Computed values

Within r2SCAN+rVV10, Zn3La2P4 (Pmc21) is found to have a volume per atom of 20.4 Å^3/atom.
Within r2SCAN meta-GGA, Os4Co3KO12 (Im-3) is found to have a compression modulus of 221 GPa.
MoMgO (Ima2) was studied in r2SCAN meta-GGA, where its largest atomic magnetic moment equals 0.46 μB, its net magnetization equals 0.06 T, its magnitude of the spin polarisation of the Fermi-level density of states equals 22 % and its energetic preference for ferromagnetism over the lowest-lying alternative ordering equals 7 meV per magnetic atom.
Within r2SCAN meta-GGA, Cu25Ni5Mn6 (P4/mmm) is found to have a formation energy from the elements of -0.05 eV atom⁻¹.
Within r2SCAN meta-GGA, IrCa3O5 (C2/c) (remark: the magnetic order is undecided) is found to have a largest atomic magnetic moment of 0.46 μB, a net magnetization of 0.03 T and an energetic preference for ferromagnetism over the lowest-lying alternative ordering of 0.0 meV per magnetic atom.
Within r2SCAN+rVV10, Ru2SnSe4 (Pnma) is found to have a formation energy from the elements of -0.24 eV atom⁻¹.
InCo2La2 (Cmmm) was studied in r2SCAN meta-GGA, where its compression modulus equals 58 GPa.
Within r2SCAN meta-GGA, RhCa2O4 (I4/mmm) (remark: the magnetic order is undecided) is found to have a largest atomic magnetic moment of 0.57 μB, a net magnetization of 0.14 T, a magnitude of the spin polarisation of the Fermi-level density of states of 93 % and an energetic preference for ferromagnetism over the lowest-lying alternative ordering of 1 meV per magnetic atom.